Calculated properties

Formula, Space group, Case, Method, Result
NiAuSn, I4/mmm, -, HISS+SOC, calculated band gap 0.0 eV
In5PSb4, "R3m, #160", -, PET-OMat-S (machine-learned potential), lowest optical phonon at the zone centre (negative if imaginary) 19.13 cm⁻¹
CdHgTe2 (cadmium mercury telluride), "P-4m2, #115", -, SOGGA11-X, calculated band gap 2.2 eV
Mg-Hf-Pt-Zn compound MgHfPtZn, "F-43m, #216", (001) plane strained biaxially by +0.75%, HSE12s, "density of states within about 0.2 eV of the Fermi level 0.376 states/eV per atom; mean Fermi velocity 5.086 10⁵ m/s; energy relative to the unstrained cell 0.672 meV/atom; mean in-plane stress, positive in tension 0.877 GPa"